First-principles data

- reactant complex of the gas-phase reaction MoCp2 + SiH(OSiH3)3 → MoH(Si(OSiH3)3)Cp2, triplet; second reactant: a molecular model of a hydride; surface modeled: silica: ωB97X-D3(BJ) H-Si distance (bond that the reaction breaks) 1.47 Å, H-Si Mayer bond order (bond that the reaction breaks) 0.97, Mo-H distance (bond that the reaction forms) 3.73 Å, Mo-H Mayer bond order (bond that the reaction forms) 0.00, Mo-Si distance (bond that the reaction forms) 4.30 Å, Mo-Si Mayer bond order (bond that the reaction forms) 0.02